Computed values

Within HSE06, BiSb2As5Te6 (#6) is found to have a formation energy referenced to the Pm phases of Bi3As5Te6 and Sb3As5Te6 of 6.471 meV/atom.